Calculated properties

According to LAK on r2SCAN geometries, a Ga atom (bonded to 4 O; 3.10 Å from the defect) at interstitial H (charge -1; as a hydroxyl; nearest metals Ga at 2.4 Å, Ga at 2.6 Å, In at 2.6 Å, Ga at 2.7 Å and In at 3.0 Å) in amorphous In-Ga-O with In:Ga = 1:2 (remark: such values missed their lab check; a learned potential made the glass; metals trap two of the electrons, and in HSE06 such forms are almost never as stable as charge +1) has a ⁷¹Ga NMR quadrupolar coupling parameter C_Q of 15.5 MHz.

At the HSE06 on r2SCAN geometries level, a Ga atom (bonded to 5 O; to 4 O without the defect; 3.68 Å from the defect) at an O vacancy holding one H (charge +1; as H on metal; the missing O was bonded to 3 Ga; nearest metals Ga at 1.8 Å, Ga at 2.0 Å, Ga at 2.1 Å, Ga at 3.1 Å and Ga at 3.6 Å) in amorphous In-Ga oxide (In:Ga = 1:5) (remark: such values missed their lab check; a learned potential made the glass) shows a ⁷¹Ga NMR quadrupolar coupling parameter C_Q of 29.6 MHz.

According to LAK on r2SCAN geometries, a Ga atom (bonded to 5 O; 3.70 Å from the defect) at interstitial H (charge -1; as H on metal; nearest metals Zn at 1.7 Å, Ga at 1.7 Å, Zn at 2.5 Å, Ga at 2.9 Å and Ga at 3.1 Å) in amorphous Ga-Zn oxide (Ga:Zn = 5:1) (remark: such values missed their lab check; a learned potential made the glass; usually not the lowest form at this charge) has a ⁷¹Ga NMR quadrupolar coupling parameter C_Q of 14.7 MHz.

According to r2SCAN meta-GGA, a Ga atom (bonded to 4 O; to 5 O without the defect; 3.75 Å from the defect) at an O vacancy holding one H (charge -1; as H on metal; the missing O was bonded to 2 Ga and 1 Zn; nearest metals Ga at 1.3 Å, Ga at 1.7 Å, Zn at 2.1 Å, Ga at 3.0 Å and Ga at 3.5 Å) in a-InGaZnO (In:Ga:Zn = 1:4:1) (remark: such values missed their lab check; a learned potential made the glass; metals trap two of the electrons, and in HSE06 such forms are almost never as stable as charge +1) has a ⁷¹Ga NMR quadrupolar coupling parameter C_Q of 20.0 MHz and an EFG asymmetry parameter η of 0.85.

At the HSE06 on r2SCAN geometries level, a Ga atom (bonded to 4 O; 3.31 Å from the defect) at interstitial H (charge -1; as H on metal; nearest metals Ga at 1.6 Å, Zn at 1.9 Å, Ga at 3.0 Å, Ga at 3.3 Å and Ga at 3.6 Å) in amorphous Ga-Zn-O with Ga:Zn = 2:1 (remark: such values missed their lab check; a learned potential made the glass; usually not the lowest form at this charge; includes a lasting rearrangement of the glass) shows a ⁷¹Ga NMR quadrupolar coupling parameter C_Q of 21.0 MHz.

At the LAK on r2SCAN geometries level, a Ga atom (bonded to 6 O at 1.94 to 2.10 Å) in amorphous Ga2O3 (quenched structure 6, no defects) (remark: such values missed their lab check; a learned potential made the glass) shows a ⁷¹Ga NMR quadrupolar coupling parameter C_Q of -8.2 MHz.

According to HSE06 on r2SCAN geometries, a Ga atom (bonded to 4 O; to 5 O without the defect; 3.49 Å from the defect) at interstitial H (charge -1; as H on metal; nearest metals Zn at 1.6 Å, Zn at 1.7 Å, Ga at 3.2 Å, Ga at 3.2 Å and Ga at 3.5 Å) in amorphous Ga-Zn-O with Ga:Zn = 1:1 (remark: such values missed their lab check; a learned potential made the glass; usually not the lowest form at this charge; includes a lasting rearrangement of the glass) has a ⁷¹Ga NMR quadrupolar coupling parameter C_Q of 12.3 MHz.